crystal, case, method, intrinsic atomic orbital charge on Ge [e], intrinsic atomic orbital charge on the maltolate ligand [e], mean intrinsic atomic orbital charge per hydroxide ligand [e], intrinsic atomic orbital charge on the most positive H [e]
aqueous species Ge(C6H5O3)(OH)5²⁻, "octahedral, singlet, ligand bound by 1 phenolic O; ligand, in any protonation state: maltolate", ωB97M-V/SMD//B3LYP-D4 with no outer waters, 1.64, -0.64, -0.60, 0.372